First-principles data

gas-phase abstraction Ir(Me-amd)(CO)$_2$ + OH → Ir(CH$_3$NC(CH$_3$)NCH$_2$)(CO)$_2$ + H$_2$O, Me-amd: N,N'-dimethylacetamidinate
functional: ωB97X-D3(BJ)
C-H distance (reacting bond in the first reactant): 1.10 Å
C-H Mayer bond order (reacting bond in the first reactant): 0.95
Hirshfeld charge on the Ir in the first reactant: 0.06 e
Hirshfeld charge on the C at the reaction site in the first reactant: -0.07 e

zinc blende GaAs, magnesium substitutional on gallium adjacent to a silicon substitutional on gallium, charge 0, atom: Si with 4 As at 2.35 to 2.40 Å, part of the defect
functional: r²SCAN ΔSCF
remark: such values missed their lab check; one k-point can split like atoms by about 0.3 eV; the frozen core may make Si's shifts 10 to 20% too large
core-level Si 2p binding-energy shift (relative to Si on Ga's site at charge +1): -0.26 eV
initial-state part of the Si 2p shift (relative to Si on Ga's site at charge +1): -0.27 eV
final-state (screening) part of the Si 2p shift (relative to Si on Ga's site at charge +1): 0.01 eV

reaction Ni(tmeda)(CH3)Cl* → Ni(tmeda)Cl* + CH3* on Ni(111), tmeda: tetramethylethylenediamine
functional: harmonic transition-state theory on r²SCAN+rVV10//rev-vdW-DF2
remark: the same calculation in rev-vdW-DF2 missed its lab check on barriers; the barrier may be far too high, as the path may not begin at the reactant's lowest pose; the saddle is mainly another motion than the bond's breaking; further bonds break past the saddle
log10 of the forward rate constant in s⁻¹ (200 °C): 3.6
log10 of the forward rate constant in s⁻¹ (300 °C): 5.1
log10 of the forward rate constant in s⁻¹ (400 °C): 6.2
log10 of the backward rate constant in s⁻¹ (300 °C, per site at unit coverages): -3.9

amorphous oxide with a metal composition of In:Ga:Zn = 4:1:1, Zn atom (bonded to 4 O; to 5 O without the defect; 2.51 Å from the defect) at an O vacancy (charge +2; the missing O was bonded to 3 In and 2 Zn; nearest metals In at 2.3 Å, Zn at 2.5 Å, In at 2.5 Å, Zn at 2.5 Å and In at 2.6 Å)
functional: LAK on r²SCAN geometries
remark: such values missed their lab check; a learned potential made the glass; includes a lasting rearrangement of the glass
quadrupole coupling C_Q of ⁶⁷Zn: 19.5 MHz

2H-MoSe2 (P63/mmc), Ce on Mo's site
functional: G₀W₀@r²SCAN + r²SCAN+rVV10 relaxation energies
remark: less sure for a partly filled d or f shell; not converged with the cell's size; not checked against measurements
transition level above valence band (-1/-2): 0.70 eV

reaction of F⁻ with SiH$_3$-SiH$_3$ in water breaking the Si-Si bond (cluster model of Si), 1 additional explicit water molecule(s), etchant 1 mol/L, associative pathway
functional: ωB97M-V/C-PCM//B3LYP-D4
remark: this method missed its lab check; with so few waters the separated reactants lie too high, so the etchant seems too reactive
Gibbs energy of the reactant complex relative to the separated reactants (25 °C): 22.6 kJ/mol
Gibbs energy of the first intermediate relative to the separated reactants (adduct, 25 °C): 14.2 kJ/mol
Gibbs energy of the second intermediate relative to the separated reactants (with the bond broken and a new group on the center, 25 °C): 37.4 kJ/mol
Gibbs energy of the third intermediate relative to the separated reactants (with the bond broken and a new group on the center, 25 °C): 30.0 kJ/mol
Gibbs energy of the fourth transition state relative to the separated reactants (H transfer, 25 °C): 34.4 kJ/mol
Gibbs energy of the product complex relative to the separated reactants (25 °C): -73.4 kJ/mol

a single Nb adatom at a B step (with a triangular microfacet) of Ir(111)
functional: transition-state theory on RPBE with r²SCAN+rVV10's prefactor
remark: the same calculation in r2SCAN+rVV10 missed its lab check on barriers
rate per path of descending the step by a hop (25 °C): 0.19 s⁻¹
rate per path of descending the step by a hop (100 °C): 84 s⁻¹
rate per path of descending the step by a hop (250 °C): 86000 s⁻¹
rate per path of descending the step by a hop (400 °C): 4e+06 s⁻¹

Ti(N(CH3)2)2Cl2 adsorbed on Si-terminated C49-TiSi2(021) (axes a < c < b)
functional: detailed balance with unit sticking on optB88-vdW//rev-vdW-DF2
remark: the same calculation in rev-vdW-DF2 missed its lab check on binding energies; some starts fell apart, so it may be short-lived
log10 of the desorption rate constant in s⁻¹ (200 °C): 4.2
log10 of the desorption rate constant in s⁻¹ (300 °C): 7.1
log10 of the desorption rate constant in s⁻¹ (400 °C): 9.1